Simulation summary

WPtNi [Imm2], (010) surface, 5.6 Å film by GGA-PBE -> surface energy 3.08 J/m2
GeSi₉ [Cm], gallium at the silicon position (site 1 of 5), 1 in every 27 substituted by GGA-PBEsol -> lattice constant a 6.668 Å, lattice constant b 19.34 Å, lattice constant c 3.856 Å, mean distance from the doped site to its 4 nearest neighbours 2.385 Å, change in volume per atom 0.383 %
InGaSSe, zinc at the gallium position in a sheet, 1 in every 9 substituted by GGA-PBE (remark: doubtful) -> ionization energy 5.87 eV
α-cristobalite silicon dioxide (0 0 1), 12.0 Å thin film by HSE06@PBE -> electron affinity 3.53 eV; vs experiment: SiO2 (amorphous): electron affinity 0.9 eV (300 K, approximate)
In₃GaP₄ [P4̄3m] by GGA-PBEsol -> birefringence (extraordinary less ordinary index) 0.000
MnFeS₂O₈ [C2/m] by HSE -> largest spin moment on one atom 4.625 μB
RuPdGeSi [P21] by GGA-PBEsol -> energy of formation -0.50 eV/atom
GeSi₅ (1 0 0) [I4̄m2], 5.9 Å thick hydrogen-passivated film by BLYP -> ionization energy 4.60 eV